First-principles data

formula  symmetry  system  method  result
MnFeSi2  P2_1  (100) facet, slab thickness = 8.9 Å  DFT-PBEsol  mean distance to the nearest neighbour 2.285 Å; distance between the film's outermost nuclei 7.519 Å; shortest distance between two atoms 2.262 Å
ZrAu2Al2  P4/nmm  (100) facet, slab thickness = 6.1 Å  DFT-r2SCAN  mean distance to the nearest neighbour 2.616 Å; distance between the film's outermost nuclei 4.875 Å; shortest distance between two atoms 2.516 Å
SrNiO3  Pnma  (001) facet, slab thickness = 8.0 Å  DFT-r2SCAN  mean distance to the nearest neighbour 1.961 Å; distance between the film's outermost nuclei 7.575 Å; shortest distance between two atoms 1.716 Å
TaCo  Cmcm  (010) facet, slab thickness = 8.3 Å  DFT-r2SCAN  mean distance to the nearest neighbour 2.454 Å; distance between the film's outermost nuclei 7.192 Å; shortest distance between two atoms 2.334 Å
WPd5Cu4  P4/mmm  (110) facet, slab thickness = 5.9 Å  DFT-r2SCAN  mean distance to the nearest neighbour 2.585 Å; distance between the film's outermost nuclei 4.008 Å; shortest distance between two atoms 2.536 Å
Cu2GeTe3  Imm2  (010) surface, 18.8 Å film  DFT-r2SCAN  mean distance to the nearest neighbour 2.540 Å; distance between the film's outermost nuclei 17.17 Å; shortest distance between two atoms 2.490 Å
Ni2SnSb  P-6m2  (11-20) facet, slab thickness = 5.9 Å  DFT-r2SCAN  mean distance to the nearest neighbour 2.504 Å; distance between the film's outermost nuclei 3.989 Å; shortest distance between two atoms 2.454 Å
SrSn2Te3  P-3m1  (11-20) facet, slab thickness = 6.8 Å  DFT-HSE06  mean distance to the nearest neighbour 3.004 Å; distance between the film's outermost nuclei 4.523 Å; shortest distance between two atoms 2.898 Å
TiRu6Al5  Cmmm  (010) facet, slab thickness = 19.0 Å  DFT-r2SCAN  mean distance to the nearest neighbour 2.573 Å; distance between the film's outermost nuclei 16.90 Å; shortest distance between two atoms 2.550 Å
MgTiIrAl  F-43m  (110) facet, slab thickness = 13.1 Å  DFT-r2SCAN  mean distance to the nearest neighbour 2.614 Å; distance between the film's outermost nuclei 12.56 Å; shortest distance between two atoms 2.493 Å
Li2PbGeS3Se  Cm  (010) surface, 18.4 Å film  DFT-PBEsol  mean distance to the nearest neighbour 2.374 Å; distance between the film's outermost nuclei 17.28 Å; shortest distance between two atoms 2.206 Å
HfTa5Mo4  P4/mmm  (110) surface, 9.1 Å film  DFT-r2SCAN  mean distance to the nearest neighbour 2.702 Å; distance between the film's outermost nuclei 6.811 Å; shortest distance between two atoms 2.589 Å
Mg6SSe5  C2/m  (010) facet, slab thickness = 11.5 Å  DFT-HSE06  mean distance to the nearest neighbour 2.586 Å; distance between the film's outermost nuclei 9.849 Å; shortest distance between two atoms 2.457 Å
LuVO4  P2/c  (001) facet, slab thickness = 7.6 Å  DFT-PBEsol  mean distance to the nearest neighbour 1.814 Å; distance between the film's outermost nuclei 7.060 Å; shortest distance between two atoms 1.690 Å
LaAuZn2Ge  I4mm  (100) facet, slab thickness = 4.2 Å  DFT-r2SCAN  mean distance to the nearest neighbour 2.650 Å; distance between the film's outermost nuclei 2.347 Å; shortest distance between two atoms 2.515 Å
sudovikovite (PtSe2)  -  atomically thin sheet, number of layers: 4  rev-vdW-DF2  mean distance to the nearest neighbour 2.533 Å
BaPtSi3  I4mm  (100) facet, slab thickness = 11.0 Å  DFT-r2SCAN  mean distance to the nearest neighbour 2.620 Å; distance between the film's outermost nuclei 9.177 Å; shortest distance between two atoms 2.353 Å
Ca5RhPd4  P4/mmm  (101) facet, slab thickness = 10.3 Å  DFT-r2SCAN  mean distance to the nearest neighbour 2.855 Å; distance between the film's outermost nuclei 10.48 Å; shortest distance between two atoms 2.725 Å
WCo3  Pmmn  (100) facet, slab thickness = 4.0 Å  DFT-r2SCAN  mean distance to the nearest neighbour 2.405 Å; distance between the film's outermost nuclei 2.090 Å; shortest distance between two atoms 2.403 Å
SrCaHgAs2  Cmc2_1  (100) facet, slab thickness = 8.7 Å  DFT-HSE06  mean distance to the nearest neighbour 2.769 Å; distance between the film's outermost nuclei 7.115 Å; shortest distance between two atoms 2.601 Å
CuGaTe2  -  (110) thin film, ca. 8 Å thick, outermost tellurium exchanged for sulfur  DFT-PBEsol  mean distance to the nearest neighbour 2.410 Å; height between the outermost atoms 6.420 Å; distance from a replaced site to the nearest atom of the rest of the film 2.208 Å
Ir2Rh  P-3m1  (0001) facet, slab thickness = 19.8 Å  DFT-r2SCAN  mean distance to the nearest neighbour 2.686 Å; distance between the film's outermost nuclei 17.57 Å; shortest distance between two atoms 2.663 Å
YRh2As2  P4/nmm  (100) surface, 8.3 Å film  DFT-r2SCAN  mean distance to the nearest neighbour 2.528 Å; distance between the film's outermost nuclei 7.111 Å; shortest distance between two atoms 2.344 Å
RbICl  P-1  (100) surface, 4.6 Å film  DFT-r2SCAN  mean distance to the nearest neighbour 2.996 Å; distance between the film's outermost nuclei 2.301 Å; shortest distance between two atoms 2.790 Å